{"formula": "AuCuMn2Sb2", "sg": "Cm", "xc": "GGA-PBE", "magnetization M [μB/atom]": 0.00}
{"formula": "Zn2GeTe3", "sg": "P3m1", "xc": "LDA+SOC", "hole conductivity effective mass (directional harmonic mean) [m_e]": 0.306}